formula  space group  case  theory  remark  result
beta-Si3N4  P63/m  interstitial N, charge +2, spin 1/2, about Cs symmetry, nucleus: N with 3 Si at 1.67 to 1.74 Å, 2.57 Å from the atom with the most spin  DD-PBE0 on HSE06 geometries  -  a_iso(¹⁴N) 10.7 MHz; nitrogen-14 anisotropic hyperfine parameter (A∥ − a)/2 4.24 MHz; CQ(¹⁴N) -1.66 MHz; ∫(ρ↑ − ρ↓) dV over the atom's Voronoi cell 0.073 electrons
wurtzite AlN  P63mc  interstitial O, charge -1, spin 1/2, about Cs symmetry, nucleus: N with 4 Al at 1.77 to 2.05 Å and 1 O at 2.03 Å, with the most spin  DD-PBE0 on HSE06 geometries  this charge is never the stable one  a_iso(¹⁴N) 21.6 MHz; nitrogen-14 anisotropic hyperfine parameter (A∥ − a)/2 32.2 MHz; CQ(¹⁴N) 3.85 MHz; ∫(ρ↑ − ρ↓) dV over the atom's Voronoi cell 0.588 electrons
Si2N2O  Cmc21  O on N's site, charge 0, spin 1/2, about C1 symmetry, nucleus: N with 3 Si at 1.71 to 1.75 Å, 1.75 Å from the atom with the most spin, mean of 2 alike  r2SCAN on HSE06 geometries  this charge is never the stable one; in a test radical the isotropic part was over 25% off the all-electron value  a_iso(¹⁴N) 25.5 MHz; nitrogen-14 anisotropic hyperfine parameter (A∥ − a)/2 3.02 MHz
wurtzite GaN  P63mc  Sn on Ga's site next to a vacancy of Ga, charge -1, spin 1/2, about C1 symmetry, nucleus: N with 3 Ga at 1.92 to 1.93 Å, with the most spin  DD-PBE0 on HSE06 geometries  -  a_iso(¹⁴N) 34.9 MHz; nitrogen-14 anisotropic hyperfine parameter (A∥ − a)/2 38.1 MHz; CQ(¹⁴N) 3.98 MHz; ∫(ρ↑ − ρ↓) dV over the atom's Voronoi cell 0.831 electrons